- low quartz (silicon(IV) oxide), Al-for-Si substitution next to a Mg-for-Si substitution, charge -1, C1 symmetry, local vibrational mode: the only one, an asymmetric O-O-Si stretch, in a phonon gap: RPBE at r2SCAN's lattice (remark: its lab check passed, but had no case like this; may lie within the host's longitudinal optical band) vibrational frequency in the harmonic approximation 867 1/cm
- beta-trisilicon tetranitride, Ge-for-Si substitution next to the H interstitial, charge +1, C1 symmetry, local vibrational mode: the 4th highest of 4, mostly of atoms other than the defect's H, in a phonon gap: r2SCAN (remark: its lab check passed, but had no case like this) vibrational frequency in the harmonic approximation 780 1/cm, harmonic LVM frequency ω after D-for-H substitution at the defect 766 1/cm, ν̃_harm (¹⁴N → ¹⁵N at an N 1.07 Å from the defect H) 763 1/cm
- hydroxylated monoclinic HfO2(-111), with 2.3 terminal OH and 2.3 bridging OH per nm², band of the Hf-O stretch of OH bonded to Hf (one mode per cell) at the reacting site before the step (O)2HfCl2* + H2O → (O)2HfCl(OH)* + HCl (earlier: HfCl4 binds at O-H and loses Cl as HCl, then the grafted group loses Cl as HCl to another O-H), 1.3 nm² cell: PBEsol (remark: such values missed their lab check in r2SCAN+rVV10) vibrational frequency in the harmonic approximation 556 1/cm
- otherwise H-terminated Si(001)-2×1, band of the rock of CH3 bonded to Ge (2 modes per cell) at the reacting site after the step SiH3CH3(g) → SiH3* + CH3* (at neighbouring atoms of two dimers in one row (bare Ge and bare Ge)), slab model with a cell area of 2.4 nm²: rev-vdW-DF2 (remark: the product may have lower forms) intensity-weighted mean harmonic frequency 771 1/cm
- θ-aluminum(III) oxide, N-for-O substitution next to a vacancy on the Al sublattice, charge +3, at a 3-fold site of O, Cs symmetry, local vibrational mode: the highest of 2: HSE06 at r2SCAN's lattice (remark: its lab check passed, but had no case like this) vibrational frequency in the harmonic approximation 1231 1/cm
- 4H-carborundum (space group P6_3mc), P-for-C substitution next to interstitial C, 4H polytype, charge +1, C1 symmetry, local vibrational mode: the 2nd highest of 2: PBEsol at r2SCAN's lattice (remark: may lie within the host's longitudinal optical band) vibrational frequency in the harmonic approximation 942 1/cm
- zincblende Si0.5Ge0.5, C interstitial, an ordered alloy, charge -1, Cs symmetry, local vibrational mode: the 3rd highest of 3, mostly of atoms other than the defect's C: HSE06 at r2SCAN's lattice harmonic vibrational frequency (64-site supercell, single k-point) 497 1/cm
- indium gallium zinc oxide (space group P2/m), N interstitial, Ga and Zn ordered in rows, charge +2, C1 symmetry, local vibrational mode: the 3rd highest of 3 found about its light atoms, mostly of atoms other than the defect's N: RPBE at r2SCAN's lattice (remark: its lab check passed, but had no case like this; further local modes may be missing) vibrational frequency in the harmonic approximation 737 1/cm
- m-zirconium(IV) oxide, Al-for-Zr substitution next to a C-for-O substitution, charge +3, at a 3-fold site of O, C1 symmetry, local vibrational mode: the 3rd highest of 3: r2SCAN (remark: its lab check passed, but had no case like this; may lie within the host's longitudinal optical band) vibrational frequency in the harmonic approximation 828 1/cm, harmonic frequency with ¹³C substituted for ¹²C at the defect C atom 821 1/cm
- gallium mononitride, Si-for-Ga substitution next to the H interstitial, charge 0, Cs symmetry, local vibrational mode: the 2nd highest of 11: RPBE at r2SCAN's lattice vibrational frequency in the harmonic approximation 1433 1/cm